Calculated properties

Crystal  Space group  System  Theory  Remark  γ_surf [J m⁻²]
Lu2S2Te  Immm  (010) surface, film thickness 13.1 Å  SG4  doubtful: it includes the strain energy of another functional's geometry  0.44
TaO  Pm-3m  (110) surface, 9.9 Å film  AM05  doubtful: it includes the strain energy of another functional's geometry  2.99
SrZnBiSb  I4/mmm  (100) surface, film thickness 11.2 Å  r2SCAN+SOC  doubtful: it includes the strain energy of another functional's geometry  0.55
Ru2PtNi  R3m  (11-20) surface, film thickness 4.0 Å  SOGGA  doubtful: it includes the strain energy of another functional's geometry  2.98